With HSEsol, we obtain for Bi2AgNi (No. 164) a density of states within about 0.4 eV of the Fermi level of 0.309 states/eV per atom.
Calculations on LaCo3B2 (P6/mmm) with GGA-PBEsol yield a density of states within about 0.4 eV of the Fermi level of 0.621 states/eV per atom and a highest zone-centre vibration of the computed cell of 613.9 cm⁻¹.
With r²SCAN, we obtain for Ti6Cu2RuZn3 (Cmmm) a density of states within about 0.4 eV of the Fermi level of 0.826 states/eV per atom, a highest zone-centre vibration of the computed cell of 284.0 cm⁻¹ and an energy of mixing from Ti2RuZn and Ti2CuZn in the P4/mmm structure of 16.04 meV/atom.
With HSE, we obtain for Ta2MoN3 (P-62c) a density of states within about 0.4 eV of the Fermi level of 0.271 states/eV per atom, a shear modulus (Hill average) of 155.4 GPa, a Young's modulus (Hill average) of 402.7 GPa, an elastic constant C11 of 504.9 GPa, an elastic constant C12 of 269.0 GPa and an elastic constant C13 of 193.4 GPa.
Calculations on La2Ba2AsP (No. 74) with GGA-PBEsol yield a density of states within about 0.4 eV of the Fermi level of 1.029 states/eV per atom.
With HSE, we obtain for Cd7MgC4 (No. 215) a density of states within about 0.4 eV of the Fermi level of 0.057 states/eV per atom and a highest zone-centre vibration of the computed cell of 427.7 cm⁻¹.
With optB88-vdW, we obtain for CoNb5 (No. 10) a density of states within about 0.4 eV of the Fermi level of 1.036 states/eV per atom.
Calculations on 1T-VS2 (P-3m1) with r²SCAN yield a density of states within about 0.4 eV of the Fermi level of 0.538 states/eV per atom, a spin polarisation near the Fermi level of 72.27 % and a largest spin moment on one atom of 1.110 μB.
Calculations on Ba2Br5 (No. 72) with rev-vdW-DF2 yield a density of states within about 0.4 eV of the Fermi level of 0.242 states/eV per atom.
Calculations on Al2Ga4HgAgY2 (No. 21) with WC yield a density of states within about 0.4 eV of the Fermi level of 0.290 states/eV per atom.
Calculations on NiCuO2 (No. 47) with GGA-PBEsol yield a density of states within about 0.4 eV of the Fermi level of 0.459 states/eV per atom, a highest zone-centre vibration of the computed cell of 439.1 cm⁻¹ and a largest spin moment on one atom of 1.328 μB.
With GGA-PBEsol, we obtain for Pd4BaO8 (No. 166) (on the lattice of BaNi4O8) (remark: doubtful: a missing or small moment may come from starting with too little spin, or none) a density of states within about 0.4 eV of the Fermi level of 0.621 states/eV per atom.
Calculations on GaPV2O8 (C2/m) with WC yield a density of states within about 0.4 eV of the Fermi level of 0.384 states/eV per atom, a spin polarisation near the Fermi level of 97.37 % and a largest spin moment on one atom of 0.913 μB.
With r²SCAN, we obtain for Bi3CaSr (No. 15) a density of states within about 0.4 eV of the Fermi level of 0.396 states/eV per atom, a shear modulus (Hill average) of 16.14 GPa, a Young's modulus (Hill average) of 42.58 GPa, a highest zone-centre vibration of the computed cell of 153.1 cm⁻¹, an energy of mixing from Ca2Bi3 and Sr2Bi3 in the Immm structure of 9.519 meV/atom and a Poisson's ratio (Hill average) of 0.319.
Calculations on HfS (No. 194) with AM05 yield a density of states within about 0.4 eV of the Fermi level of 0.341 states/eV per atom.
Calculations on LaInSi2 (P-3m1) with LDA yield a density of states within about 0.4 eV of the Fermi level of 0.351 states/eV per atom.
Calculations on MoNb (No. 74) with r2SCAN+rVV10 yield a density of states within about 0.4 eV of the Fermi level of 0.681 states/eV per atom.
Calculations on Al4CoMn5Fe2 (No. 107) with GGA-PBEsol (remark: doubtful) yield a density of states within about 0.4 eV of the Fermi level of 0.869 states/eV per atom, a spin polarisation near the Fermi level of -14.46 %, a shear modulus (Hill average) of 94.66 GPa, a Young's modulus (Hill average) of 237.3 GPa, a highest zone-centre vibration of the computed cell of 374.8 cm⁻¹ and a largest spin moment on one atom of 2.126 μB.
With r²SCAN, we obtain for In3Se2 (No. 12) a density of states within about 0.4 eV of the Fermi level of 0.248 states/eV per atom.
Calculations on PdNiCuIn (P-1) with r²SCAN (remark: doubtful: the average over energy may be far from the value at the Fermi level itself, and can even change the other way) yield a density of states within about 0.4 eV of the Fermi level of 0.375 states/eV per atom.
Calculations on ZnNiTi4 (No. 123) with LDA yield a density of states within about 0.4 eV of the Fermi level of 0.893 states/eV per atom.
Calculations on WTi2C2Si (No. 156) with GGA-PBEsol yield a density of states within about 0.4 eV of the Fermi level of 0.384 states/eV per atom, a shear modulus (Hill average) of 136.1 GPa, a Young's modulus (Hill average) of 339.8 GPa, an elastic constant C11 of 373.1 GPa, an elastic constant C12 of 148.2 GPa and an elastic constant C13 of 149.6 GPa.
Calculations on In4AuCuSc6 (No. 139) with r²SCAN yield a density of states within about 0.4 eV of the Fermi level of 0.737 states/eV per atom, a highest zone-centre vibration of the computed cell of 247.4 cm⁻¹ and an energy of mixing from Sc3AuIn2 and Sc3CuIn2 in the P4/mmm structure of 3.083 meV/atom.
Calculations on Co3VTa2 (No. 166) with HSE12s yield a density of states within about 0.4 eV of the Fermi level of 0.568 states/eV per atom and a highest zone-centre vibration of the computed cell of 379.8 cm⁻¹.
With GGA-PBEsol, we obtain for Ga3Al3N4As2 (P3m1) a density of states within about 0.4 eV of the Fermi level of 0.171 states/eV per atom.
With BEEF-vdW, we obtain for Sc2YLa3Se3S3 (No. 8) a density of states within about 0.4 eV of the Fermi level of 0.570 states/eV per atom.
Calculations on Ni2Co2FeMn3 (No. 21) with r²SCAN (remark: doubtful: it relaxed to a cell whose proportions differ from the given one's by over 8%) yield a density of states within about 0.4 eV of the Fermi level of 0.615 states/eV per atom, a spin polarisation near the Fermi level of -37.50 %, a highest zone-centre vibration of the computed cell of 306.4 cm⁻¹, a largest spin moment on one atom of 3.614 μB and an energy of mixing from Mn2CoNi and Fe2CoNi in the I-4m2 structure of -22.50 meV/atom.
With r²SCAN, we obtain for Hg2SnSiBi4 (I-4) a density of states within about 0.4 eV of the Fermi level of 0.184 states/eV per atom.
With r²SCAN, we obtain for Al3AsTe2 (C2/m) a density of states within about 0.4 eV of the Fermi level of 0.254 states/eV per atom and a highest zone-centre vibration of the computed cell of 305.6 cm⁻¹.
Calculations on AlCo2Si (No. 71) with AM05+SOC yield a density of states within about 0.4 eV of the Fermi level of 0.530 states/eV per atom, a largest spin moment on one atom of 0.552 μB and a largest orbital moment on one atom, in size of 0.017 μB.
With r²SCAN, we obtain for Ti6Al3CN2 (C2/m) (on the lattice of Hf6Al3CN2) a density of states within about 0.4 eV of the Fermi level of 0.649 states/eV per atom.
With r²SCAN, we obtain for GaAlY4Si4 (No. 12) a density of states within about 0.4 eV of the Fermi level of 0.439 states/eV per atom, a highest zone-centre vibration of the computed cell of 377.4 cm⁻¹ and an energy of mixing from Y2AlSi2 and Y2GaSi2 in the Immm structure of 1.492 meV/atom.